At the DFT (PBEsol) level, Co₆Pd (P3̄m1, #164) (biaxial ε∥ = -1.5%, (0001) plane) shows a maximum atom-resolved spin moment of 1.702 Bohr magnetons, an E_strained − E_unstrained of 8.055 meV per atom and a mean biaxial stress (tension positive) of -8.022 GPa.